{"compound": "ZnPtLaSi2", "space_group": "I4mm", "method": "DFT-r2SCAN", "calculated energy gap [eV]": 0.00}
{"compound": "HgIF", "space_group": "P4/nmm", "method": "DFT-HSE06", "calculated energy gap [eV]": 0.46}